Computed values

When V<sub>2</sub>TeSe<sub>3</sub> (Pm) is calculated with r²SCAN+rVV10, the calculated E<sub>g</sub> is 0.00 eV. We ran DFT (r2SCAN) on AgGa5Se8 (C2) and found that its volume per atom is 24.9 Å3/atom. We ran DFT (r2SCAN) on CuS<sub>3</sub>Br (Pmna) and found that its volume per atom is 22.7 Å3/atom. We ran DFT (r2SCAN) on Tl<sub>2</sub>TiBr<sub>2</sub>F<sub>4</sub> (I4/mmm) and found that its E<sub>hull</sub> is 59 meV/atom, its cohesive energy E<sub>c</sub> is 4.06 eV atom⁻¹, its mass per unit volume is 5.74 g/cm³ and its SOC-corrected formation energy is -2.351 eV atom⁻¹. When K<sub>3</sub>Sr<sub>2</sub>Cl<sub>7</sub> (I4/mmm) is calculated with hybrid DFT (HSE06), the calculated E<sub>g</sub> is 5.69 eV. When La<sub>3</sub>AsO<sub>3</sub> (C2/m) is calculated with DFT (r2SCAN), the elastic constant C<sub>44</sub> is 32.0 GPa, the elastic constant C<sub>55</sub> is 37.3 GPa, the elastic constant C<sub>66</sub> is 19.8 GPa, the elastic constant C<sub>15</sub> is -7.2 GPa, the elastic constant C<sub>25</sub> is -1.0 GPa and the elastic constant C<sub>35</sub> is 3.9 GPa. When RaPuBr<sub>6</sub> (R-3) is calculated with r²SCAN+rVV10 shifted to the HSE06 gap, the n<sub>∞</sub> is 1.93, the high-frequency dielectric constant is 3.72, the refractive index n (λ = 589 nm) is 2.15, the birefringence in the long-wavelength limit is 0.028, the birefringence at 589 nm is 0.160 and the photon energy at which the direct absorption coefficient reaches 1 μm⁻¹ is 2.10 eV. When Yb<sub>3</sub>SbBr<sub>3</sub> (Pm-3m) is calculated with r²SCAN+rVV10, the solar energy absorption of an opaque layer is 80 %, the visible transmittance T<sub>vis</sub> at a film thickness of 10 nm is 70 % and the interband ε<sub>2</sub> averaged over 800–2500 nm is 5.1.